{"formula": "Cu(111) (clean surface)", "case": "reaction [CHO2]* + Ru(tmm)(CO)3 → [CHO2]Ru(tmm)(CO)2* + CO (Ru(tmm)(CO)3 = tricarbonyl(trimethylenemethane)ruthenium) at a full inhibitor layer of HCOOH (bound by HCOOH → CHO2* + ½ H2; 6.7 per nm²), less one molecule per cell,, 1.48 nm² cell, gas at 10 Pa", "xc": "transition-state theory on optB88-vdW//r2SCAN+rVV10", "remark": "not checked against measurements; with estimated vibrations", "Arrhenius activation energy of the reaction from the adsorbed state (250 °C) [eV]": 1.55, "log10 of the rate constant of the reaction from the adsorbed state in s⁻¹ (250 °C)": -2.4, "log10 of the reverse rate constant in s⁻¹ (250 °C)": 5.2, "Arrhenius activation energy of desorption of the gaseous product (250 °C) [eV]": 0.79, "log10 of the rate constant of desorption of the gaseous product in s⁻¹ (250 °C)": 6.9, "log10 of the reaction probability per collision (250 °C)": -12.5}